First-principles data

Task: estimate the PET-MAD-S 1.6 (machine-learned potential) result for MoMg2P2F in P-6m2, hexagonal.
Answer: frequency of the lowest Γ-point optical mode (negative values denote imaginary frequencies) 84.73 cm^-1

Task: estimate the PBE result for GaInTe3 in P63/mmc, hexagonal.
Answer: frequency of the lowest Γ-point optical mode (negative values denote imaginary frequencies) -97.22 cm^-1

Task: estimate the PBEsol result for ferroelectric NaNO2 (-0.8% uniaxial strain parallel to [001]).
Answer: frequency of the lowest Γ-point optical mode (negative values denote imaginary frequencies) 129.2 cm^-1, average high-frequency dielectric constant 2.285 and static refractive index n(0) averaged over directions 1.512
Measurements on unstrained NaNO2 (Imm2) find a refractive index of 1.6365 (single crystal, at 1065 nm, greatest principal value).

Task: estimate the PBE+D3 result for ZnSiN2 in P3m1.
Answer: frequency of the lowest Γ-point optical mode (negative values denote imaginary frequencies) 160.1 cm^-1

Q: What does PET-OMat-S+D3(BJ) (machine-learned potential) give for β-MgCl2 in P-3m1 (+1.5% biaxial strain in the (0001) plane, other dimensions held)?
A: The frequency of the lowest Γ-point optical mode (negative values denote imaginary frequencies) is 155.4 cm^-1.

Task: estimate the LDA+U result for theophrastite (H2NiO2) (at 2 GPa).
Answer: frequency of the lowest Γ-point optical mode (negative values denote imaginary frequencies) 362.9 cm^-1

Q: What does PBE give for Sr6N2BiAs in Fm-3m, cubic (using the Sr6N2BiSb cell parameters)?
A: The frequency of the lowest Γ-point optical mode (negative values denote imaginary frequencies) is -30.23 cm^-1.

Q: What does PBE give for Hf2CaSrO6 in P4/mmm, tetragonal (using the SrPbHf2O6 cell parameters)?
A: The frequency of the lowest Γ-point optical mode (negative values denote imaginary frequencies) is -133.1 cm^-1.

Task: estimate the MACE-MPA-0 (machine-learned potential) result for PdMo3 in Pm-3m, cubic (using the Mo3Ni cell parameters).
Answer: frequency of the lowest Γ-point optical mode (negative values denote imaginary frequencies) 166.7 cm^-1

Q: What does MACE-MPA-0 (machine-learned potential) give for NiHfGe in P4/nmm, tetragonal?
A: The frequency of the lowest Γ-point optical mode (negative values denote imaginary frequencies) is 77.87 cm^-1.

Q: What does PBEsol+D3(BJ) give for Sb2Te3 in R-3m, rhombohedral ((0001) plane strained biaxially by +2%)?
A: The frequency of the lowest Γ-point optical mode (negative values denote imaginary frequencies) is 58.03 cm^-1.

Task: estimate the LDA result for SiGe in P-6m2, hexagonal ((10-10) plane strained biaxially by -1%).
Answer: frequency of the lowest Γ-point optical mode (negative values denote imaginary frequencies) 67.72 cm^-1

Task: estimate the PET-OMAD-S (machine-learned potential) result for WTi3Si8 in Amm2, orthorhombic.
Answer: frequency of the lowest Γ-point optical mode (negative values denote imaginary frequencies) 117.1 cm^-1

Task: estimate the PBEsol result for ZrSiC2 in P63mc, hexagonal.
Answer: frequency of the lowest Γ-point optical mode (negative values denote imaginary frequencies) 42.07 cm^-1

Task: estimate the rigid-ion Morse (force field) result for GeTi3O8 in P312, trigonal (-4.5% uniaxial strain parallel to [0001]).
Answer: frequency of the lowest Γ-point optical mode (negative values denote imaginary frequencies) -45.79 cm^-1

Task: estimate the PBE+rVV10L result for a two-dimensional crystal of BiTeI (ε_biax = +2% in plane).
Answer: frequency of the lowest Γ-point optical mode (negative values denote imaginary frequencies) 60.66 cm^-1

Q: What does PET-OMat-S (machine-learned potential) give for TiSiC2 in P63mc, hexagonal?
A: The frequency of the lowest Γ-point optical mode (negative values denote imaginary frequencies) is 87.13 cm^-1.

Task: estimate the PBEsol result for a sheet of GeBi2S2Te2 (+0.8% uniaxial strain in its plane, at right angles to a shortest lattice vector).
Answer: frequency of the lowest Γ-point optical mode (negative values denote imaginary frequencies) 36.90 cm^-1

Task: estimate the MACE-MPA-0 (machine-learned potential) result for Zr2TiVSi8 in P2.
Answer: frequency of the lowest Γ-point optical mode (negative values denote imaginary frequencies) 112.1 cm^-1

Q: What does MACE-MPA-0 (machine-learned potential) give for L12 Fe3Pt in Pm-3m?
A: The frequency of the lowest Γ-point optical mode (negative values denote imaginary frequencies) is 126.5 cm^-1.

Q: What does PBEsol give for Au2Sc in Fd-3m, cubic?
A: The frequency of the lowest Γ-point optical mode (negative values denote imaginary frequencies) is -53.42 cm^-1.

Task: estimate the MACE-MPA-0 (machine-learned potential) result for ZnCuO2 in P4/mmm, tetragonal.
Answer: frequency of the lowest Γ-point optical mode (negative values denote imaginary frequencies) 115.9 cm^-1

Task: estimate the GFN1-xTB (tight binding) result for Al5GaP5N in Cm, monoclinic.
Answer: frequency of the lowest Γ-point optical mode (negative values denote imaginary frequencies) 81.60 cm^-1

Task: estimate the MACE-MPA-0 (machine-learned potential) result for Ti2SnBaO6 in P4/mmm, tetragonal.
Answer: frequency of the lowest Γ-point optical mode (negative values denote imaginary frequencies) -188.9 cm^-1